Simulation summary

We ran r²SCAN+rVV10 on Ag2PTeSe4 (P1) and found that its electric field gradient V_zz at P is -8.38 ×10²¹ V/m², its η_Q(P) is 0.35, its electric field gradient V_zz at Te is -52.5 ×10²¹ V/m² and its η_Q(Te) is 0.33. When ordered Rb1.5Li1.5As (R-3m) is calculated with r²SCAN+rVV10, the electric field gradient V_zz at Li is -0.44 ×10²¹ V/m², the η_Q(Li) is 0.07, the absolute value of the nuclear quadrupole coupling constant of lithium is 0.427 MHz, the highest ν_NQR(Li) is 0.214 MHz, the electric field gradient V_zz at As is -0.90 ×10²¹ V/m² and the η_Q(As) is 0.00. When chromium iridium oxide (CrIrO4) (P2/c) is calculated with r²SCAN+U, the electric field gradient V_zz at Cr is 1.81 ×10²¹ V/m², the η_Q(Cr) is 0.95, the absolute value of the nuclear quadrupole coupling constant of chromium is 6.57 MHz and the highest ν_NQR(Cr) is 3.75 MHz. When Ta5WAs2 (Immm) is calculated with r2SCAN meta-GGA, the electric field gradient V_zz at W is -5.45 ×10²¹ V/m², the η_Q(W) is 0.12, the electric field gradient V_zz at As is -1.84 ×10²¹ V/m², the η_Q(As) is 0.25, the absolute value of the nuclear quadrupole coupling constant of arsenic is 13.8 MHz and the highest ν_NQR(As) is 6.98 MHz. We ran r2SCAN meta-GGA on Y4CoAu3 (P4/mmm) and found that its electric field gradient V_zz at Co is 1.43 ×10²¹ V/m², its η_Q(Co) is 0.00, its absolute value of the nuclear quadrupole coupling constant of cobalt is 14.5 MHz and its highest ν_NQR(Co) is 3.12 MHz. We ran r2SCAN meta-GGA on PdSrGeO5 (C2/c) and found that its electric field gradient V_zz at Sr is 12.8 ×10²¹ V/m², its η_Q(Sr) is 0.18, its absolute value of the nuclear quadrupole coupling constant of strontium is 94.7 MHz, its highest ν_NQR(Sr) is 15.7 MHz, its electric field gradient V_zz at Ge is 2.62 ×10²¹ V/m² and its η_Q(Ge) is 0.10. When lanthanum yttrium sulfide (LaY3S4) (Cmmm) is calculated with r2SCAN meta-GGA, the electric field gradient V_zz at La is 1.27 ×10²¹ V/m², the η_Q(La) is 1, the absolute value of the nuclear quadrupole coupling constant of lanthanum is 6.35 MHz and the highest ν_NQR(La) is 1.21 MHz. When hafnium cobalt nickel phosphide (Hf4CoNiP2) (Pm) is calculated with r2SCAN meta-GGA, the electric field gradient V_zz at Co is -2.70 ×10²¹ V/m², the η_Q(Co) is 0.44, the absolute value of the nuclear quadrupole coupling constant of cobalt is 27.4 MHz, the highest ν_NQR(Co) is 5.75 MHz, the electric field gradient V_zz at Ni is -2.76 ×10²¹ V/m² and the η_Q(Ni) is 0.78. When zirconium rhodium germanide (Zr4RhGe) (I422) is calculated with r2SCAN meta-GGA, the electric field gradient V_zz at Zr is 6.08 ×10²¹ V/m², the η_Q(Zr) is 0.64, the absolute value of the nuclear quadrupole coupling constant of zirconium is 25.9 MHz, the highest ν_NQR(Zr) is 7.27 MHz, the electric field gradient V_zz at Rh is -5.94 ×10²¹ V/m² and the η_Q(Rh) is 0.00. When La2Sc2Ge2O (I4/mmm) is calculated with r2SCAN meta-GGA, the electric field gradient V_zz at La is 5.19 ×10²¹ V/m², the η_Q(La) is 0.00, the absolute value of the nuclear quadrupole coupling constant of lanthanum is 25.9 MHz, the highest ν_NQR(La) is 5.54 MHz, the electric field gradient V_zz at Sc is -2.64 ×10²¹ V/m² and the η_Q(Sc) is 0.01. We ran r2SCAN meta-GGA on strontium nickel gold phosphide (Sr2NiAuP2) (P-6m2) and found that its electric field gradient V_zz at Sr is -2.67 ×10²¹ V/m², its η_Q(Sr) is 0.00, its absolute value of the nuclear quadrupole coupling constant of strontium is 19.7 MHz and its highest ν_NQR(Sr) is 3.29 MHz. We ran r²SCAN+rVV10 on the Sr-Pt-Bi compound SrPtBi2 (Cmmm) and found that its electric field gradient V_zz at Sr is -3.77 ×10²¹ V/m², its η_Q(Sr) is 0.06, its absolute value of the nuclear quadrupole coupling constant of strontium is 27.8 MHz, its highest ν_NQR(Sr) is 4.64 MHz, its electric field gradient V_zz at Bi is 53.9 ×10²¹ V/m² and its η_Q(Bi) is 0.26.